{"formula": "reaction MoO2(acac)2* → MoO(acac)2* + O* on Mo(321) precovered with 7.8 O per nm²", "case": "1.67 nm² cell, acac: acetylacetonate", "xc": "harmonic transition-state theory on r2SCAN+rVV10//rev-vdW-DF2", "remark": "the same calculation in rev-vdW-DF2 missed its lab check on clean surfaces' barriers; the barrier may be far too high, as the top wasn't joined to the reactant; no saddle, as the path falls straight to the products; may be too fast, as any rise to the separated fragments isn't counted", "log10 of the forward rate constant in s⁻¹ (200 °C)": 6.3, "log10 of the forward rate constant in s⁻¹ (300 °C)": 7.0, "log10 of the forward rate constant in s⁻¹ (400 °C)": 7.6, "log10 of the reaction probability per collision from the gas (300 °C, if the layer doesn't block it)": 0.0}
{"formula": "cubic aluminum phosphide", "case": "Pd replacing Al", "xc": "DFT-r2SCAN", "remark": "this charge state isn't settled", "Bader charge of the Pd atom (defect charge +1) [e]": 0.02, "Bader charge of the Pd atom (defect charge 0) [e]": -0.01}
{"formula": "Si DB backed by three Si atoms near the Si(001)/HfO2 interface", "case": "0.7 Å into the Si from interface 2, the lower (001) face of Si against HfO2, total charge 0, reaction: Si-F + H2O → Si-OH + HF", "xc": "DFT-HSE06", "remark": "one path at one site in one model; an end point may not be fully relaxed; more than one step, with one saddle converged; not checked against measurements", "energy of the transition state relative to the neutral passivated site alone and H2O in the gas [eV]": 0.24}
{"formula": "grain boundary diffusion of Cl along the Σ5 (210)[001] symmetric tilt grain boundary in fcc Ag", "xc": "RPBE", "remark": "the same calculation in r2SCAN missed its lab check", "segregation energy from its most stable site in bulk Ag (negative if bound) [eV]": -0.59}
{"formula": "ruthenium monosilicide (RuSi)", "sg": "Pm-3m", "case": "Sn diffusion via vacancies, occupying the Si lattice site, associated with a missing Si atom", "xc": "optB86b-vdW on r2SCAN geometries", "remark": "not checked against measurements; activation energies built on it missed their lab check", "migration barrier (in all three dimensions) [eV]": 2.39, "top of the highest hop in which the guest moves (above the lowest guest-vacancy pair) [eV]": 2.39}
{"formula": "P63mc 4H-SiC with 2.78% Zn occupancy of the C sublattice (1.3×10²¹ cm⁻³)", "case": "periodic supercell, dopant charge state q = 0, h site next to 4 Si, undoped r2SCAN cell parameters, site point group 3m, SOC not included", "xc": "TASK on r2SCAN geometries", "remark": "not checked against measurements; another form is close in energy, and other methods may prefer it", "calculated mean energy of the lowest minority-spin impurity band in the gap (above the valence band edge) [eV]": 1.38, "calculated bottom of the lowest minority-spin impurity band in the gap (above the valence band edge) [eV]": 1.26, "calculated top of the lowest minority-spin impurity band in the gap (above the valence band edge) [eV]": 1.46, "filling of the lowest minority-spin impurity band in the gap [%]": 100, "share on Zn of the lowest minority-spin impurity band in the gap [%]": 30, "share on Zn's neighbors of the lowest minority-spin impurity band in the gap [%]": 30}
{"formula": "gallium on the silicon site near the interface of SiO2 on polar-face Al0.25Ga0.75N", "case": "6.0 Å into the amorphous SiO2 from interface 1, the metal face, (0001), of Al0.25Ga0.75N against SiO2, at a site bonded to 4 O, Fermi level at the VBM of Al0.25Ga0.75N, against α-Ga and Si", "xc": "DFT-r2SCAN", "remark": "one site in one model; not checked against measurements", "formation energy (charge 0) [eV]": 5.56}
{"formula": "CH3CH(CH3)NC(CH3)N adsorbed on Al/Cu-terminated θ-CuAl2(101)", "xc": "rev-vdW-DF2", "shortest bond from adsorbate C to surface Al [Å]": 2.38, "shortest bond from adsorbate N to surface Al [Å]": 1.89, "shortest bond from adsorbate N to surface Cu [Å]": 2.10, "longest C-C bond length within the adsorbate [Å]": 1.53, "longest C-N bond length within the adsorbate [Å]": 1.46}